{"formula": "BaSnF4", "sg": "P4/nmm", "case": "(001) surface", "xc": "band alignment in G0W0 (on r2SCAN's bands)", "IP (G0W0) [eV]": 7.68, "G0W0 electron affinity [eV]": 1.64}
{"formula": "Ta2BiO6F (1 1 0)", "sg": "Imma", "xc": "band alignment in G0W0 (on r2SCAN's bands)", "remark": "the crystal distorts in a learned potential", "IP (G0W0) [eV]": 8.30, "G0W0 electron affinity [eV]": 4.25, "G0W0 driving force for photocatalytic hydrogen evolution at pH 7 [eV]": -0.22, "hole driving force for water oxidation (G0W0, pH 7) [eV]": 3.05, "lesser of the water reduction and oxidation margins at pH 7 from G_0W_0 band edges of the most stable face [eV]": -0.22}
{"formula": "Al4CdAs4S (11-20)", "sg": "R3m", "xc": "band alignment in G0W0 (on r2SCAN's bands)", "IP (G0W0) [eV]": 6.35, "one-shot GW electron affinity at the most stable facet [eV]": 3.67}
{"formula": "GeSi7 (1 1 0)", "sg": "P-43m", "xc": "band alignment in G0W0 (on r2SCAN's bands)", "IP (G0W0) [eV]": 5.86, "G0W0 electron affinity [eV]": 4.75}
{"formula": "ZnMg2SeS2 (1 1 0)", "sg": "Cmc2_1", "case": "against: ZnSe", "xc": "band alignment in G0W0 (on r2SCAN's bands)", "IP (G0W0) [eV]": 7.82, "G0W0 electron affinity [eV]": 3.20, "G0W0 conduction band offset relative to ZnSe [eV]": 0.85, "hole barrier height Φh from ZnSe (G0W0) [eV]": 0.96, "limiting band-offset barrier for carriers from ZnSe (G₀W₀) [eV]": 0.85}
{"formula": "magnesium carbide Mg2C3", "sg": "C2/m", "case": "(0 1 0) surface plane", "xc": "G0W0 from r2SCAN, with the vacuum from r2SCAN", "IP (G0W0) [eV]": 5.00, "G0W0 electron affinity [eV]": 2.21}
{"formula": "NaAsF6", "sg": "Fm-3m", "case": "(100) surface", "xc": "band alignment in G0W0 (on r2SCAN's bands)", "IP (G0W0) [eV]": 13.59, "one-shot GW electron affinity at the most stable facet [eV]": 1.84}
{"formula": "lanthanum zirconium oxide La2Zr3O9", "sg": "C2/m", "case": "(0 0 1) surface plane", "xc": "band alignment in G0W0 (on r2SCAN's bands)", "remark": "a learned potential puts a cut that couldn't be used 0.25 J/m² lower; the crystal distorts in a learned potential", "IP (G0W0) [eV]": 7.74, "G0W0 electron affinity [eV]": 2.43, "hole barrier height Φh from rutile-phase TiO2 (G0W0) [eV]": -0.44, "G_0W_0 min(CBO, VBO) vs. rutile TiO2 [eV]": -0.44, "G0W0 electron injection barrier from rutile TiO2 at the most stable face [eV]": 2.36}
{"formula": "chalcopyrite MgSnAs2", "sg": "I-42d", "case": "(110) surface, against: GaAs", "xc": "band alignment in G0W0 (on r2SCAN's bands)", "remark": "about 0.3 eV less on a face of like energy", "IP (G0W0) [eV]": 5.97, "G0W0 electron affinity [eV]": 4.48, "hole barrier height Φh from GaAs (G0W0) [eV]": 0.24}
{"formula": "iridium fluoride IrF3", "sg": "R-3c", "case": "(10-10) surface plane, atoms: as cut", "xc": "band alignment in G0W0 (on r2SCAN's bands)", "IP (G0W0) [eV]": 7.34, "G0W0 electron affinity [eV]": 3.82}
{"formula": "chalcopyrite BeGeAs2 (1 1 0)", "case": "atoms: as cut", "xc": "band alignment in G0W0 (on r2SCAN's bands)", "IP (G0W0) [eV]": 5.83, "G0W0 electron affinity [eV]": 4.31}
{"formula": "calcium lanthanum aluminum oxide CaLaAlO4", "sg": "I4mm", "case": "(1 1 0) surface plane", "xc": "band alignment in G0W0 (on r2SCAN's bands)", "remark": "about 1.4 eV less on a face of like energy", "IP (G0W0) [eV]": 7.40, "G0W0 electron affinity [eV]": 1.96, "hole driving force for water oxidation (G0W0, pH 7) [eV]": 2.15}
{"formula": "NaBeAs", "sg": "P63/mmc", "case": "(0001) surface", "xc": "band alignment in G0W0 (on r2SCAN's bands)", "IP (G0W0) [eV]": 2.80, "G0W0 electron affinity [eV]": 0.35}
{"formula": "strontium lead oxide Sr2PbO4", "sg": "Pbam", "case": "(1 1 1) surface plane", "xc": "band alignment in G0W0 (on r2SCAN's bands)", "IP (G0W0) [eV]": 5.78, "one-shot GW electron affinity at the most stable facet [eV]": 2.77}
{"formula": "monoclinic Al2SrO4 (0 0 1)", "case": "atoms: as cut", "xc": "band alignment in G0W0 (on r2SCAN's bands)", "remark": "from the mean of two faces 1.7 eV apart", "IP (G0W0) [eV]": 7.14, "G0W0 electron affinity [eV]": -0.25}
{"formula": "β-GaO2H (0 1 0)", "sg": "Pmn2_1", "xc": "band alignment in G0W0 (on r2SCAN's bands)", "IP (G0W0) [eV]": 7.04, "one-shot GW electron affinity at the most stable facet [eV]": 0.91}
{"formula": "Be2C", "sg": "Fm-3m", "case": "(111) surface", "xc": "band alignment in G0W0 (on r2SCAN's bands)", "IP (G0W0) [eV]": 4.29, "one-shot GW electron affinity at the most stable facet [eV]": 2.08}
{"formula": "magnesium mercury telluride Mg3HgTe4", "sg": "P-43m", "case": "(1 1 0) surface plane", "xc": "band alignment in G0W0 (on r2SCAN's bands)", "IP (G0W0) [eV]": 6.82, "G0W0 electron affinity [eV]": 4.34, "G0W0 driving force for photocatalytic hydrogen evolution at pH 7 [eV]": -0.31, "hole driving force for water oxidation (G0W0, pH 7) [eV]": 1.57, "lesser of the water reduction and oxidation margins at pH 7 from G_0W_0 band edges of the most stable face [eV]": -0.31}
{"formula": "lithium chloride LiCl", "sg": "P6_3mc", "case": "(10-10) surface plane, atoms: as cut", "xc": "band alignment in G0W0 (on r2SCAN's bands)", "IP (G0W0) [eV]": 9.35, "G0W0 electron affinity [eV]": -0.07}
{"formula": "indium gallium nitride InGa3N4", "sg": "Cm", "case": "(1 0 -1) surface plane", "xc": "band alignment in G0W0 (on r2SCAN's bands)", "remark": "from the mean of two faces 1.0 eV apart", "IP (G0W0) [eV]": 6.57, "G0W0 electron affinity [eV]": 4.22, "G0W0 driving force for photocatalytic hydrogen evolution at pH 7 [eV]": -0.19, "hole driving force for water oxidation (G0W0, pH 7) [eV]": 1.31, "lesser of the water reduction and oxidation margins at pH 7 from G_0W_0 band edges of the most stable face [eV]": -0.19}
{"formula": "strontium gallium oxide Sr3Ga2O6", "sg": "P2_1", "case": "(1 0 0) surface plane", "xc": "band alignment in G0W0 (on r2SCAN's bands)", "remark": "from the mean of two faces 0.7 eV apart", "IP (G0W0) [eV]": 5.96, "one-shot GW electron affinity at the most stable facet [eV]": 0.36}
{"formula": "Zn2SiO4-III", "sg": "Pnma", "case": "(210) surface", "xc": "band alignment in G0W0 (on r2SCAN's bands)", "IP (G0W0) [eV]": 9.55, "one-shot GW electron affinity at the most stable facet [eV]": 3.71}
{"formula": "Zn2SeS (1 0 0)", "sg": "P-4m2", "xc": "band alignment in G0W0 (on r2SCAN's bands)", "IP (G0W0) [eV]": 6.99}
{"formula": "YSc3O6", "sg": "P21/m", "case": "(30-1) surface", "xc": "band alignment in G0W0 (on r2SCAN's bands)", "IP (G0W0) [eV]": 7.80, "one-shot GW electron affinity at the most stable facet [eV]": 2.91}
{"formula": "orthorhombic BeSiN2", "sg": "Pna21", "case": "(010) surface, atoms: as cut", "xc": "band alignment in G0W0 (on r2SCAN's bands)", "IP (G0W0) [eV]": 7.86, "G0W0 electron affinity [eV]": 0.46}
{"formula": "calcium niobium oxide CaNb2O4", "sg": "Pbcm", "case": "(0 0 1) surface plane", "xc": "G0W0 from r2SCAN, with the vacuum from r2SCAN", "IP (G0W0) [eV]": 4.10, "G0W0 electron affinity [eV]": 2.00}
{"formula": "LiSbF6", "sg": "Fm-3m", "case": "(100) surface", "xc": "band alignment in G0W0 (on r2SCAN's bands)", "IP (G0W0) [eV]": 13.95, "one-shot GW electron affinity at the most stable facet [eV]": 3.23}
{"formula": "ilmenite BiNaO3 (01-12)", "sg": "R-3", "case": "against: water", "xc": "band alignment in G0W0 (on r2SCAN's bands)", "IP (G0W0) [eV]": 8.37, "G0W0 electron affinity [eV]": 5.31, "G0W0 driving force for photocatalytic hydrogen evolution at pH 7 [eV]": -1.28, "hole driving force for water oxidation (G0W0, pH 7) [eV]": 3.11, "G0W0 limiting driving force for water splitting at pH 7 [eV]": -1.28}
{"formula": "cesium silver indium fluoride Cs2AgIn3F12", "sg": "R-3m", "case": "(0001) surface plane, atoms: as cut", "xc": "band alignment in G0W0 (on r2SCAN's bands)", "IP (G0W0) [eV]": 7.39, "G0W0 electron affinity [eV]": 1.59}
{"formula": "AlAsSe3 (0 1 0)", "sg": "Cmc2_1", "xc": "band alignment in G0W0 (on r2SCAN's bands)", "IP (G0W0) [eV]": 6.09, "one-shot GW electron affinity at the most stable facet [eV]": 4.52}
{"formula": "strontium aluminum oxide Sr3Al2O6", "sg": "P2_1/c", "case": "(0 1 0) surface plane", "xc": "band alignment in G0W0 (on r2SCAN's bands)", "remark": "the crystal distorts in a learned potential", "IP (G0W0) [eV]": 7.40, "G0W0 electron affinity [eV]": 0.77}
{"formula": "SrSbO2Cl (0 1 0)", "sg": "Cmcm", "xc": "band alignment in G0W0 (on r2SCAN's bands)", "remark": "about 0.6 eV less on a face of like energy", "IP (G0W0) [eV]": 7.24, "one-shot GW electron affinity at the most stable facet [eV]": 2.08}